Calculated properties

formula; space group; case; functional; effective mass of electrons [m₀]
KCdCO3F; P-6m2; -; GGA-PBEsol; 0.41
Br3F; Cmc21; at 4 GPa; HSE06+D3; 0.49